Within r²SCAN+rVV10, one Xe atom in SiO2 glass (remark: not checked against measurements; a learned potential made the glass) is found to have a solution energy E_sol at the lowest-energy site (gas-phase reference, negative = bound, median over 5 simulation cells) of -0.31 eV and a ZPE-corrected solution energy at the most stable site (relative to the free gas, negative if bound, median of 5 cells) of -0.30 eV.

A F dopant on an O site in IGZO (ZnInGaO4) (space group R3m, No. 160) (site 3a, first shell 1 × Ga and 3 × Zn at 1.98 Å on average, in the dopant's best-case growth limit, with F at -3.83 eV and O at -3.07 eV versus their elemental reference phases) was studied in r²SCAN with HSE06 band edges (remark: not checked against measurements), where its formation energy in the +1 charge state with the Fermi level at the valence band maximum equals -2.79 eV and its formation energy with the Fermi level at midgap equals -1.27 eV.